subsurface interstitial F under the Ru(0001) surface, the most weakly bound atom of an adsorbed layer of 10.5 F atoms/nm² (6 per cell), with the others left on the surface, most stable site 2.15 to 4.3 Å deep by rev-vdW-DF2 -> largest displacement of a host atom (in the cell, from all its F atoms together) 0.60 Å, strain energy of the host lattice (in the cell, from all its F atoms together) 3.24 eV